Simulation summary

Hg4CdSTe4 in Imm2 was studied in Stillinger-Weber (force field), where its softest optical mode frequency at q = 0 (negative if unstable) equals 34.99 cm⁻¹.
Within revPBE0, a neutral Sc-on-Y antisite (site 3 of 3) in Y3Sc2GaN6 in Cm (36-atom cell) is found to have a computed widest gap in the density of states around EF of 2.451 eV and a computed E_gap (HOMO-LUMO) of 2.451 eV.
A (10-10) film of Hf2Ni4ZnGa (about 10 Å thick, with Co for the outermost Ni) was studied in HSE06 hybrid DFT, where its spin polarization near the Fermi level equals 5.57 % and its maximum local spin moment equals 1.851 μ_B.
Within vdW-DF-cx, the (110) face of intermetallic HfIrCoAl in F-43m (4.3 Å slab) is found to have a magnetic moment of 0.00 Bohr magnetons per atom.